DFT results

At the rev-vdW-DF2 level, one Br-for-Al substitution 2.9 Å deep in NiAl(100) with Al termination (remark: this method missed its lab check on pure metals; the clean slab may be magnetic; run without spin, though it may be magnetic) shows an E_f(Br_Al) vs. HBr(g) − 0.5 H₂(g) and solid Al of 3.96 eV.

At the rev-vdW-DF2 level, Ti(0001) with one Ti atom 4.5 Å below the surface replaced by Ag (remark: this method missed its lab check on pure metals; magnetic, but relaxed without spin) shows an E_sub (Ag replacing Ti, solid Ag and Ti as references) of 0.11 eV.

According to r2SCAN+rVV10 on rescaled rev-vdW-DF2 geometries, iridium incorporated substitutionally at one site in the highest atomic plane of the stepped ruthenium (10-15) surface (remark: the same calculation in rev-vdW-DF2 missed its lab check on pure metals) has an E_sub (Ir replacing Ru, solid Ir and Ru as references) of -0.33 eV and an energy of segregation from the corresponding site 3.9 Å deep to this site (negative if favorable) of -0.11 eV.

At the rev-vdW-DF2 level, scandium replacing one silicon atom in the topmost atomic plane of the nickel/silicon-terminated (010) surface of NiSi (lattice parameters b < a < c) (remark: this method missed its lab check on pure metals) shows an E_sub (Sc replacing Si, solid Sc and Si as references) of -0.97 eV and an energy of segregation from the corresponding site 5.0 Å deep to this site (negative if favorable) of -1.26 eV.

According to BEEF-vdW on rescaled rev-vdW-DF2 geometries, W in place of one Si atom in the top plane of the Si/Ti-terminated Ti5Si3(0001) surface (remark: the same calculation in rev-vdW-DF2 missed its lab check on pure metals) has an E_sub (W replacing Si, solid W and Si as references) of 3.09 eV.

At the RPBE on rescaled rev-vdW-DF2 geometries level, a single Pd-for-W substitution 3.1 Å under the terminating Si plane of tetragonal WSi₂(112) (remark: the same calculation in rev-vdW-DF2 missed its lab check on pure metals) shows an E_sub (Pd replacing W, solid Pd and W as references) of 0.71 eV and an energy of segregation from the corresponding site 5.1 Å deep to this site (negative if favorable) of -0.52 eV.

At the rev-vdW-DF2 level, the CoSi(100) slab with one Sc atom substituted at the Co site 3.0 Å below its Co/Si-terminated surface (remark: this method missed its lab check on pure metals; the clean slab may be magnetic) shows an incorporation energy of Sc in place of Co with respect to crystalline Sc and ferromagnetic crystalline Co of 1.17 eV.

According to BEEF-vdW on rescaled rev-vdW-DF2 geometries, Ir in place of one Zr atom 1.1 Å below the Si-terminated ZrSi2(021) surface (axes c < a < b) (remark: the same calculation in rev-vdW-DF2 missed its lab check on pure metals) has an E_sub (Ir replacing Zr, solid Ir and Zr as references) of 1.09 eV and an energy of segregation from the corresponding site 4.6 Å deep to this site (negative if favorable) of -1.63 eV.

According to rev-vdW-DF2, substitutional Zr at the Ti site 5.1 Å below the Si/Ti-terminated TiSi(210) surface (setting with a > c > b) (remark: this method missed its lab check on pure metals) has an E_sub (Zr replacing Ti, solid Zr and Ti as references) of -0.03 eV.

At the r2SCAN+rVV10 on rescaled rev-vdW-DF2 geometries level, Ta(110) with one Ta atom 4.6 Å below the surface replaced by Ir (remark: the same calculation in rev-vdW-DF2 missed its lab check on pure metals) shows an E_sub (Ir replacing Ta, solid Ir and Ta as references) of -2.08 eV.

At the BEEF-vdW on rescaled rev-vdW-DF2 geometries level, Cu(100) with one Cu atom 1.8 Å below the surface replaced by Zn (remark: the same calculation in rev-vdW-DF2 missed its lab check on pure metals) shows an E_sub (Zn replacing Cu, solid Zn and Cu as references) of -0.19 eV and an energy of segregation from the corresponding site 5.4 Å deep to this site (negative if favorable) of 0.05 eV.

According to RPBE on r2SCAN geometries, Zr substituting for Ti in amorphous Ru₅₀Ti₅₀ (arithmetic mean over sites) (remark: not checked against measurements; a learned potential made the glass; only 1 site gave a value) has an E_sub with μ_Zr and μ_Ti set to the bulk elements of 0.44 eV.

According to BEEF-vdW on rescaled rev-vdW-DF2 geometries, Ni in place of one Ti atom 2.8 Å below the Si/Ti-terminated C54-TiSi2(131) surface (axes a < b < c) (remark: the same calculation in rev-vdW-DF2 missed its lab check on pure metals) has a ΔE_subst with ferromagnetic Ni(s) as source and Ti(s) as sink of 1.88 eV and an energy of segregation from the corresponding site 4.6 Å deep to this site (negative if favorable) of 0.20 eV.

According to BEEF-vdW on rescaled rev-vdW-DF2 geometries, Pt(111) with one Pt atom 4.6 Å below the surface replaced by Sc (remark: the same calculation in rev-vdW-DF2 missed its lab check on pure metals) has an E_sub (Sc replacing Pt, solid Sc and Pt as references) of -4.20 eV.

According to BEEF-vdW on rescaled rev-vdW-DF2 geometries, Mo in place of one Si atom 2.3 Å below the Mo/Si-terminated tetragonal MoSi2(110) surface (remark: the same calculation in rev-vdW-DF2 missed its lab check on pure metals) has an E_sub (Mo replacing Si, solid Mo and Si as references) of 2.25 eV and an energy of segregation from the corresponding site 4.5 Å deep to this site (negative if favorable) of -0.83 eV.

At the RPBE on r2SCAN geometries level, Na substituting for Pd in amorphous Pd₈₀Si₂₀ (arithmetic mean over sites) (remark: not checked against measurements; a learned potential made the glass) shows an E_sub with μ_Na and μ_Pd set to the bulk elements of 0.65 eV.

According to RPBE on rescaled rev-vdW-DF2 geometries, Rh in place of one Ta atom 3.7 Å below the N-terminated ε-TaN(10-11) surface (remark: the same calculation in rev-vdW-DF2 missed its lab check on pure metals; metastable, as a structure with a displaced host atom lies lower) has an E_sub (Rh replacing Ta, solid Rh and Ta as references) of 4.12 eV.

At the rev-vdW-DF2 level, a single Zr-for-Si substitution 5.4 Å under the terminating Sc plane of ScSi(010) (c shortest, b longest axis (c < a < b)) (remark: this method missed its lab check on pure metals; run without spin, though it may be magnetic) shows an E_sub (Zr replacing Si, solid Zr and Si as references) of 3.67 eV.

At the RPBE on rescaled rev-vdW-DF2 geometries level, Pd in place of one Ti atom 2.2 Å below the TiN(100) surface (remark: the same calculation in rev-vdW-DF2 missed its lab check on pure metals; run without spin, though it may be magnetic) shows an E_sub (Pd replacing Ti, solid Pd and Ti as references) of 5.22 eV and an energy of segregation from the corresponding site 4.2 Å deep to this site (negative if favorable) of -0.69 eV.

At the r2SCAN+rVV10 on rescaled rev-vdW-DF2 geometries level, substitutional Pt at a lattice site 5.2 Å below the ferromagnetic Ni(100) surface (remark: the same calculation in rev-vdW-DF2 missed its lab check on pure metals) shows an incorporation energy of Pt in place of Ni with respect to crystalline Pt and ferromagnetic crystalline Ni of -0.20 eV.

According to r2SCAN+rVV10 on rescaled rev-vdW-DF2 geometries, substitutional Ir at the Ru site 4.2 Å below the Al/Ru-terminated RuAl(110) surface (remark: the same calculation in rev-vdW-DF2 missed its lab check on pure metals; the slab may have a lower magnetic state) has an E_sub (Ir replacing Ru, solid Ir and Ru as references) of -0.97 eV.

According to rev-vdW-DF2, one Pd-for-Si substitution 2.7 Å deep in IrSi(011) with Si termination (lattice parameters b < a < c) (remark: this method missed its lab check on pure metals) has an E_sub (Pd replacing Si, solid Pd and Si as references) of 3.16 eV.

According to rev-vdW-DF2, Rh(111) with one Rh atom 4.3 Å below the surface replaced by Pd (remark: this method missed its lab check on pure metals) has an E_sub (Pd replacing Rh, solid Pd and Rh as references) of 0.30 eV.

At the RPBE on rescaled rev-vdW-DF2 geometries level, Pd(100) with one Pd atom 3.9 Å below the surface replaced by Ir (remark: the same calculation in rev-vdW-DF2 missed its lab check on pure metals) shows an E_sub (Ir replacing Pd, solid Ir and Pd as references) of 0.39 eV.

At the r2SCAN meta-GGA level, K substituting for W in amorphous W₄N (arithmetic mean over sites) (remark: not checked against measurements; a learned potential made the glass) shows an E_sub with μ_K and μ_W set to the bulk elements of 5.88 eV.

According to r2SCAN meta-GGA, Ge substituting for Ru in amorphous Ru₅₀Ti₅₀ (arithmetic mean over sites) (remark: not checked against measurements; a learned potential made the glass) has an E_sub with μ_Ge and μ_Ru set to the bulk elements of -0.57 eV.

According to BEEF-vdW on rescaled rev-vdW-DF2 geometries, gallium replacing one silicon atom in the topmost atomic plane of the cobalt/silicon-terminated (110) surface of CoSi₂ (remark: the same calculation in rev-vdW-DF2 missed its lab check on pure metals) has a ΔE for host + GaH₃(g) → host with Ga in place of one Si + 3/2 H₂(g) + Si(s) of -1.33 eV and an energy of segregation from the corresponding site 3.8 Å deep to this site (negative if favorable) of -0.60 eV.

According to rev-vdW-DF2, Sc replacing one Rh atom at a depth of 0.5 Å in Si-terminated RhSi(011) (MnP structure) (axis convention b < a < c, Sc relaxes away from the substitutional site) (remark: this method missed its lab check on pure metals) has an E_sub (Sc replacing Rh, solid Sc and Rh as references) of 0.31 eV and an energy of segregation from the corresponding site 3.3 Å deep to this site (negative if favorable) of -0.50 eV.

At the rev-vdW-DF2 level, the Al-terminated (001) surface of θ-CuAl₂ with one first-layer Al atom replaced by Ir (off-site relaxation of Ir) (remark: this method missed its lab check on pure metals; run without spin, though it may be magnetic) shows an E_sub (Ir replacing Al, solid Ir and Al as references) of -0.55 eV and an energy of segregation from the corresponding site 4.7 Å deep to this site (negative if favorable) of 0.02 eV.

At the r2SCAN meta-GGA level, Li on Hf's site in amorphous Hf41Si11N48 (mean over sites) (remark: not checked against measurements; a learned potential made the glass) shows an E_sub with μ_Li and μ_Hf set to the bulk elements of 1.35 eV.

At the PBEsol on r2SCAN geometries level, Zn substituting for Ta in amorphous Ta₇₅Si₂₅ (arithmetic mean over sites) (remark: not checked against measurements; a learned potential made the glass) shows an E_sub with μ_Zn and μ_Ta set to the bulk elements of 0.43 eV.

According to PBEsol on r2SCAN geometries, Sn substituting for Ta in amorphous Ni₅₀Ta₅₀ (arithmetic mean over sites) (remark: not checked against measurements; a learned potential made the glass; only 2 sites gave a value) has an E_sub with μ_Sn and μ_Ta set to the bulk elements of 0.04 eV.